Calculated properties

Compound & Case & Method & Remark & Bader effective charge of germanium in the ground state [e] & net Bader charge of the core-ionized germanium atom, core-hole charge included [e] \\
\hline
pristine p(2×2)-reconstructed Ge(100) with buckled dimers & surface Ge atom (bonded to 3 Ge, and to Ru of the adsorbate; 0.3 Å below the adsorbate-free surface's top heavy atom) beside intact adsorbed RuCp2, coverage 0.78 × 10¹⁴ cm⁻² & r2SCAN on r2SCAN+rVV10 geometries & partly dissociated, with a bond stretched by over 18% & 0.11 & -0.24 \\